NaNdS2 in R-3m, #166 (at 300 K) was studied in DFT (r2SCAN), where its median group velocity of heat-carrying phonons along the direction of highest thermal conductivity equals 1.8 km s⁻¹ and its median phonon lifetime (heat-carrying modes, κ_max direction) equals 6.6 ps.
Li4Ba3Sb4 in Immm was studied in HSE06 + spin-orbit coupling, where its Sc (undoped, 300 K) equals 246 uV/K, its Sc (undoped, 600 K) equals 315 uV/K and its Sc (undoped, 900 K) equals 292 uV/K.
Within DFT (r2SCAN), NiP2Zr in P4/nmm, #129 is found to have a ħω_max of 46 meV.
Within DFT (r2SCAN), AlCrGa2S6 in C2/c, #15 is found to have a u_rms(Ga) along a at 298 K of 0.087 Å, a root mean square displacement (RMSD) of Ga along the crystallographic b axis at 298 K of 0.083 Å, a r.m.s. amplitude of thermal vibration of Ga along the c-axis at T = 298 K of 0.082 Å, a u_rms(Al) along a at 298 K of 0.091 Å, a root mean square displacement (RMSD) of Al along the crystallographic b axis at 298 K of 0.088 Å and a r.m.s. amplitude of thermal vibration of Al along the c-axis at T = 298 K of 0.083 Å.